First-principles data

Within HSE06 hybrid DFT, Ba$_3$In$_2$WO$_9$ (barium indium tungsten oxide) [P$\bar{3}$m1, #164] is found to have a calculated E$_g$ of 3.87 eV.

Within r2SCAN meta-GGA, CoNiSb$_4$ (cobalt nickel antimonide) [P2/m, #10] is found to have a Re ε$_r$ at 633 nm wavelength of 13 and an imaginary relative permittivity (2nk) at 633 nm of 33.

intermetallic Hf$_2$CrIr [Fm$\bar{3}$m, #225] was studied in r2SCAN meta-GGA, where its absolute local spin moment on Hf including SOC equals 0.16 Bohr magnetons, its absolute local spin moment on Cr including SOC equals 1.35 Bohr magnetons and its total spin magnetic moment with spin-orbit coupling equals 0.90 μB per formula unit.

intermetallic Ba$_3$Au$_4$ [Immm, #71] was studied in r2SCAN meta-GGA, where its DOS(E$_F$) (with SOC) equals 0.63 per eV per atom.